First-principles data

compound	symmetry	system	functional	remark	result
rock-salt strontium polonide	-	-	r2SCAN+rVV10	-	isochoric specific heat at 298 K 0.166 J/(g K)
monoclinic C₆H₄LiNO₃	C2/c	-	r2SCAN+rVV10	-	vibrational free energy (50 K) 182 meV/atom; vibrational free energy (100 K) 181 meV/atom; vibrational free energy (200 K) 175 meV/atom; vibrational free energy (298 K) 166 meV/atom; vibrational free energy (600 K) 116 meV/atom; vibrational free energy (1000 K) 11 meV/atom
tetragonal AgOSeY	P4/nmm	-	r2SCAN	-	energy above hull 25 meV/atom; cohesive energy 5.25 eV/atom; density 6.62 g/cm³
Sc2RuAl3	P63/mmc	-	r2SCAN	-	mean on site force constant (Sc) 93 N/m; mean on site force constant (Ru) 147 N/m; mean on site force constant (Al) 139 N/m
CdIn4As4S	R3m	-	r2SCAN+rVV10	-	mean phonon frequency (Cd) 93 cm-1; mean phonon frequency (In) 123 cm-1; mean phonon frequency (As) 173 cm-1; mean phonon frequency (S) 230 cm-1
ScSe2	C2/m	holes	r2SCAN+SOC	The undoped crystal's own electrons and holes change the coefficient by 10 μV/K or more up to 10¹⁸ per cm³ at 900 K, and the second set's often at heavier doping and lower temperature too. Those values hang on the gap, and on giving electrons and holes the same relaxation time. r2SCAN usually makes a gap too narrow. HSE06 gives these bands a gap of 1.90 eV	Seebeck coefficient at 900 K (doping 1e+18 per cm³) 744 μV/K; Seebeck coefficient at 900 K (doping 1e+19 per cm³) 563 μV/K; Seebeck coefficient at 900 K (doping 1e+20 per cm³) 366 μV/K; Seebeck coefficient at 900 K (doping 1e+21 per cm³) 178 μV/K
monoclinic Hf₂Mg₃N₆Ti	C2/m	-	HSE06+SOC	-	undoped conductivity over relaxation time (900 K) 0.00020 ×10¹⁸ per Ω m s
tetragonal magnesium indium telluride	P4̄2m	-	r2SCAN and r2SCAN+rVV10	signs depend on the cell's orientation	ions' part of the Pockels coefficient (r41) -0.68 pm/V; ions' part of the Pockels coefficient (r63) 0.01 pm/V
hexagonal gallium(III) phosphite	P6₃/m	-	r2SCAN	-	highest polar longitudinal frequency 2537 cm-1
triclinic CoO₈P₂Ti	P1̄	-	HSE06	-	electronic permittivity 3.39; refractive index 1.84; birefringence 0.042; reflectance below the gap 0.088; electronic polarisability 14.8 Å³ per formula unit
spinel zinc aluminum sulfide	-	at 300 K	r2SCAN	-	median free path (heat carriers) 120 nm; median speed (heat carriers) 3.8 km/s; median lifetime (heat carriers) 27 ps
orthorhombic Al₂O₄Sn	Ama2	-	r2SCAN	-	strongest infrared line 767 cm-1; strongest infrared line's intensity 551 km/mol; total infrared intensity 5230 km/mol; highest polar longitudinal frequency 994 cm-1
apatite-type BrO₁₂Sr₅V₃	-	-	r2SCAN	-	rms displacement at 298 K (Br, c) 0.115 Å; rms displacement at 298 K (Br, perpendicular to c) 0.113 Å
rhombohedral B₂CrInO₆	R3̄	-	r2SCAN+U	-	vibrational free energy (50 K) 102 meV/atom; vibrational free energy (100 K) 102 meV/atom; vibrational free energy (200 K) 97 meV/atom; vibrational free energy (298 K) 86 meV/atom; vibrational free energy (600 K) 24 meV/atom; vibrational free energy (1000 K) -109 meV/atom
cubic AlAuCr₄S₈	F4̄3m	at 300 K	r2SCAN	-	frequency below which heat is carried in 100 nm grains (50%) 118 cm-1; frequency below which heat is carried in 100 nm grains (90%) 232 cm-1
hexagonal Fe₆ScSn₆	P6/mmm	-	r2SCAN	-	rms displacement along one axis at 298 K (Sc) 0.097 Å; rms displacement along one axis at 298 K (Fe) 0.075 Å; rms displacement along one axis at 298 K (Sn) 0.076 Å
CaPdF6	P-31c	-	r2SCAN	-	electronic permittivity 2.57; ionic permittivity 2.58; refractive index 1.60; birefringence 0.025; reflectance below the gap 0.054; electronic polarisability 9.25 Å³ per formula unit
orthorhombic perovskite calcium hafnium sulfide	-	-	r2SCAN	-	electronic permittivity 7.51; ionic permittivity 26.1; refractive index 2.74; birefringence 0.097; reflectance below the gap 0.216; electronic polarisability 17.9 Å³ per formula unit
rhombohedral CaSSeSr	R3m	-	r2SCAN+rVV10 and r2SCAN	-	strongest infrared line 201 cm-1; strongest infrared line's intensity 769 km/mol; total infrared intensity 1303 km/mol; highest polar longitudinal frequency 300 cm-1
cubic Bi₅La₃O₁₂	I4̄3m	-	r2SCAN	-	elastic constant (C11) 112 GPa; elastic constant (C12) 27.5 GPa; elastic constant (C44) 31.3 GPa
lecontite (NH₄NaSO₄·2H₂O)	-	-	r2SCAN+rVV10 and r2SCAN	-	electron Frohlich coupling 3.25; electron polaron binding 196 meV; electron polaron mass 1.1 m_e; hole Frohlich coupling 15.6; mean longitudinal polar phonon 58 meV
trigonal N₃ScY₂	P3̄m1	at 300 K	r2SCAN	-	lattice thermal conductivity (a) 12 W/(m K); lattice thermal conductivity (b) 12 W/(m K); lattice thermal conductivity (c) 11 W/(m K)
tetragonal CuIn₂PS₂	I4̄m2	electrons as charge carriers	r2SCAN+SOC	The undoped crystal's own electrons and holes change the coefficient by 10 μV/K or more up to 10¹⁸ per cm³ at 600 K and up to 10¹⁹ at 900 K, and the second set's often at heavier doping and lower temperature too. Those values hang on the gap, and on giving electrons and holes the same relaxation time. r2SCAN usually makes a gap too narrow. HSE06 gives these bands a gap of 0.97 eV	Seebeck coefficient at 300 K (doping 1e+18 per cm³) -174 μV/K; Seebeck coefficient at 300 K (doping 1e+19 per cm³) -63 μV/K; Seebeck coefficient at 300 K (doping 1e+20 per cm³) -24 μV/K
tetragonal gallium sesquitelluride	I4₁md	electrons as charge carriers	HSE06+SOC	-	highest power factor over relaxation time (300 K) 11 ×10¹⁰ W/(m K² s); highest power factor over relaxation time (600 K) 29 ×10¹⁰ W/(m K² s); highest power factor over relaxation time (900 K) 40 ×10¹⁰ W/(m K² s)
monoclinic F₆GeZr	P2/c	-	r2SCAN+rVV10	-	highest phonon frequency 615 cm-1; highest longitudinal phonon frequency at gamma 615 cm-1; mean phonon frequency 272 cm-1; Debye temperature of the mean phonon frequency 522 K; widest phonon gap 0 cm-1; zero point energy 50.6 meV/atom
monoclinic N₂Sc₄Se₃	C2/m	at 300 K	r2SCAN	-	lattice thermal conductivity (a) 4.5 W/(m K); lattice thermal conductivity (b) 6.6 W/(m K); lattice thermal conductivity (c) 4.8 W/(m K)
triclinic AlGaMgSe₂Te₂	P1	-	r2SCAN and r2SCAN+rVV10	signs depend on the cell's orientation	Pockels coefficient (r41) -4.00 pm/V; Pockels coefficient (r52) -3.87 pm/V; Pockels coefficient (r63) -3.42 pm/V; Pockels coefficient (r43) -1.72 pm/V; Pockels coefficient (r22) -1.48 pm/V; Pockels coefficient (r32) -1.27 pm/V
rhombohedral Ag₃CuF₈	R3̄m	-	r2SCAN	-	rms displacement at 298 K (Ag, c) 0.086 Å; rms displacement at 298 K (Ag, perpendicular to c) 0.105 Å; rms displacement at 298 K (Cu, c) 0.076 Å; rms displacement at 298 K (Cu, perpendicular to c) 0.084 Å; rms displacement at 298 K (F, c) 0.111 Å; rms displacement at 298 K (F, perpendicular to c) 0.122 Å
orthorhombic C₆H₈MnN₁₀O₂	Aea2	-	r2SCAN+rVV10	-	mean on site force constant (Mn) 133 N/m; mean on site force constant (C) 868 N/m; mean on site force constant (O) 444 N/m; mean on site force constant (N) 641 N/m; mean on site force constant (H) 234 N/m
Ag2TiO3	C2/c	-	r2SCAN	-	nearest neighbours (Ti–O) 1.83 Å; nearest neighbours (Ag–O) 2.08 Å
orthorhombic Bi₃GaS₆	Cmc2₁	-	r2SCAN+rVV10	-	rms displacement along one axis at 0 K (Bi) 0.040 Å; rms displacement along one axis at 0 K (Ga) 0.045 Å; rms displacement along one axis at 0 K (S) 0.055 Å
hexagonal AuSnTb	P6₃mc	positive charge carriers (holes)	r2SCAN+SOC	The undoped crystal's own electrons and holes change the coefficient by 10 μV/K or more up to 10²⁰ per cm³ at 300 K, up to 10²⁰ at 600 K and up to 10²⁰ at 900 K, and the second set's often at heavier doping and lower temperature too. Those values, of which some even have their sign reversed, hang on the overlap, and on giving electrons and holes the same relaxation time. r2SCAN can close a real gap. In the DFT code and without spin-orbit coupling, HSE06 gives these bands no gap	Seebeck coefficient at 300 K (doping 1e+18 per cm³) -17 μV/K; Seebeck coefficient at 300 K (doping 1e+19 per cm³) -16 μV/K; Seebeck coefficient at 300 K (doping 1e+20 per cm³) -12 μV/K; Seebeck coefficient at 300 K (doping 1e+21 per cm³) 2 μV/K